Simulation summary

Compound & Case & Theory & Remark & Total energy with respect to the polar structure [meV per 4-atom cell] \\
\hline
single layer of SnS-type GeSe & at -2% strain along the armchair axis with the other axis held, in a form with the polar displacement turned along the zigzag axis, on the polar form's lattice & PBEsol & not checked against measurements & 5.97 \\
single layer of SnS-type GeS & nonpolar phase at the polar phase's lattice constants, under -4% biaxial strain & LDA & not checked against measurements & 24.25 \\
single-layer SnS with the SnS structure & in a form with the polar displacement along the diagonal, on its own relaxed lattice & r2SCAN & not checked against measurements & 43.77 \\
single layer of SnS-type SnSe & at -1% biaxial strain, in a form with the cell's two metals shifted opposite ways, on the polar form's lattice & r2SCAN & not checked against measurements & 79.10 \\